Computed values

We ran HSE06 on BaSrPtSi (No. 160) (remark: doubtful: it includes the strain energy of another functional's geometry) and found that its formation energy is -0.75 eV per atom.
We ran r²SCAN on Re substituting for Mn in quadruple perovskite CaCu3Mn4O12 (Im-3) (1 in 8) (remark: doubtful) and found that its lattice parameter a is 7.263 Å, its average bond length at the dopant site (6 nearest neighbors) is 1.925 Å and its ΔV_atom/V_atom is 1.996 %.
We ran HSE06 on the (110) surface of Hf3SiC (Cmcm) (13.0 Å film) and found that its calculated E_g is 0.00 eV.
When Ca2Pd3 (No. 127) is calculated with r²SCAN, the atomic volume is 20.6 Å³/atom.
We ran PET-OMat-S (machine-learned potential) on Sn(In) (next to 3 Co and 3 Cu) in CoCuIn3 (No. 156) (1 in 18) and found that its substitution energy E_sub is -0.06 eV.
We ran MACE-MPA-0 (machine-learned potential) on Yb8AlPt7Bi8 (No. 42) (close pair) and found that its pair interaction energy (negative = attractive) is 0.037 eV.
When W substituting for Mo (next to 3 S and 3 Se) in TaMoS3Se (P1) (1 in 4) is calculated with HSE06, the D(E) averaged from about 0.4 eV below to about 0.4 eV above E_F is 0.326 states/eV per atom.
When the Pd6CuAl2(1 0 0) surface (No. 69) (6.0 Å film) is calculated with HSE12s, the work function φ is 4.64 eV.